Calculated properties

At the r²SCAN with semicore states level, an O atom (bonded to 1 In, 1 Ga and 1 Zn at 1.82 to 2.05 Å) in InGaZnO4 with an amorphous structure (undefected host, quenched structure no. 5) (remark: such values missed their lab check; a learned potential made the glass) shows a ¹⁷O quadrupole coupling C_Q (eQV_zz/h) of 4.67 MHz.